- ThOs2Ge2 (space group I4/mmm): SevenNet-0 (machine-learned potential) average volume per atom 19 Å³/atom
- TaNbRu5Co (space group Immm): DFT (PBE) average volume per atom 14 Å³/atom